First-principles data

When a H–Ca defect pair (Hᵢ–Ca_Hf) in monoclinic hafnium oxide (P2₁/c, no. 14) (lowest formation energy configuration for each q) is calculated with r2SCAN meta-GGA (remark: the pair may not be bound; not checked against measurements), the (-1/-3) charge transition level above the VBM is 3.77 eV, the pressure dependence of the (-1/-3) level above E_V, d(E_T − E_V)/dP is 17 meV/GPa and the d[E_C − ε(-1/-3)]/dP is -12 meV/GPa.